Computed values

crystal & symmetry & system & theory & remark & result \\
\hline
clean Si(001)-(2×1) surface & - & band of the Si-H stretch of SiH bonded to two Cl and Ge (one mode per cell) at the reacting site after the step SiH2Cl2(g) → SiHCl2* + H* (at the two atoms of one dimer (bare Si and bare Ge)), 2.4 nm² per periodic cell & DFT (PBEsol) & the product may have lower forms & ν̃_harm 2142 cm^-1 \\
Si(001)-2×1 with H background coverage around the reaction site and one Sn surface atom at the nearest like site not bonded to that site & - & reaction Si2H6(g) → SiH3* + SiH3* (dissociative adsorption) at the two atoms of one dimer (bare Si and bare Si), in-plane supercell area 2.36 nm² & RPBE//r2SCAN+rVV10 & not checked against measurements & adsorption energy before reaction (negative if bound) 0.16 eV; reaction energy from separated reactants to product -1.86 eV \\
substitutional H on an O site in amorphous indium gallium oxide (In/Ga = 2/1) & - & - & DD-PBE0 & a learned potential made the glass; not checked against measurements; in r2SCAN it would probably ionise first at some sites & standard deviation over sites of the lowest single-hop migration barrier for H moving between metal atoms, charge state +1 0.66 eV; std. dev. over sites of the lowest single-hop barrier, H from metal to hydroxyl, charge +1 0.35 eV \\
reaction N2H4* → 2 NH2* on Ru(0001) precovered with 0.6 cymene per nm² & - & 1.59 nm² cell, cymene: p-cymene & harmonic transition-state theory on RPBE//rev-vdW-DF2 & - & log10 of the forward rate coefficient in s⁻¹ at 200 °C 10.4; log10 of the forward rate coefficient in s⁻¹ at 300 °C 10.9; log10 of the forward rate coefficient in s⁻¹ at 400 °C 11.2; log10(k$_{rev}$/s⁻¹) at 300 °C, per site at unit coverages -5.0 \\
K$_{2}$Au$_{3}$ intermetallic & #71 & crystal structure from r²SCAN, cell edges a, b, c in order of increasing length & PBEsol + Boltzmann transport with a constant mean free path & the same calculation in r2SCAN missed its lab check; so anisotropic that a polycrystal's value can lie far from the mean & effective carrier density derived from the magnitude of the averaged Hall coefficient at 295 K 1.79 ×10²² cm⁻³; Hall mobility at 295 K normalized to a 1 nm mean free path 1.32 cm2/V·s \\
InGaZnO4 & P2/m & N on O's site, with its cations ordered, on the O site with 2 Ga + 2 Zn neighbours at a mean 2.03 Å, net spin 1 μB at charge 0 and 0 μB at charge -1 & HSE06 hybrid DFT & - & ΔQ in the one-dimensional configuration coordinate diagram (0/-1) 3.44 amu^½ Å; maximum atomic displacement between charge states 0 and -1 0.22 Å \\
ligand-exchange channel leading from Si(CH3)3(N(CH3)2) + AlCl3 to SiCl(CH3)2(N(CH3)2) + Al(CH3)Cl2 in the gas phase & - & - & PW6B95-D3(BJ)//ωB97X-D3(BJ) & not checked against measurements & reaction enthalpy ΔH$_{r}$ (298 K) 14.4 kJ mol⁻¹ \\
Cu$_{2}$O(100) (native Cu oxide model, 5.6 bridging OH/nm²) vs. a-SiO$_{2}$ (4.1 OH/nm²) & - & initial uptake of tricarbonyl(trimethylenemethane)ruthenium after the inhibitor aniline (100 Pa; a full layer wherever it stays), P$_{prec}$ = 10 Pa & transition-state theory on rev-vdW-DF2//r2SCAN+rVV10 (no better than guessing on published processes) & this method missed its lab check on sticking probabilities; first steps on ideal surfaces, not a film's selectivity; one patch of a glass that a learned potential made; the reference surface relaxed to a lower form; the slab has a lower form; this approach missed its lab check on selectivity; uptake on oxidised Cu may be too low & log₁₀ of the uptake-rate ratio of oxidized Cu to SiO$_{2}$ at 150 °C -42.7 \\